Computed values

We ran r²SCAN on an O atom (bonded to 1 In and 2 Ga; 3.16 Å from the defect) at an O vacancy (charge 0; the missing O was bonded to 2 Ga and 2 Zn; nearest metals Ga at 1.5 Å, Zn at 1.8 Å, Zn at 1.9 Å, Ga at 2.4 Å and Zn at 3.5 Å) in amorphous InGaZnO4 quenched at 3 K/ps (remark: not checked against measurements; a learned potential made the glass; with the core hole its sign may differ) and found that its initial-state chemical shift of the O 1s binding energy from its mean in the defect-free film is -0.57 eV and its initial-state ΔBE(O 1s) vs. the same atom without the defect is -0.24 eV.